formula	space group	system	theory	remark	surface formation energy [J m⁻²]
FeB4	Pnnm	(010) surface, 7.9 Å film	DFT-PBE	doubtful: it includes the strain energy of another functional's geometry	3.56